First-principles data

At the DD-r2SCANH level, C2SiTi (space group P63mc, hexagonal) (biaxially strained by -3% in the (10-10) plane) shows a theoretical band gap of 1.53 eV. According to SCAN+rVV10, VTiRh6 (space group P4/mmm) has a theoretical band gap of 0.00 eV. At the r2SCAN+SOC level, Mo4Ta (space group I4/m, tetragonal) (biaxially strained by +1.2% in the (001) plane) shows a theoretical band gap of 0.00 eV. At the SevenNet-0 (machine-learned potential) level, AlLaZn (space group Imm2, orthorhombic) (biaxially strained by +1% in the (001) plane) (remark: without LO-TO splitting) shows a highest-frequency Γ mode without LO–TO splitting of 220 cm-1.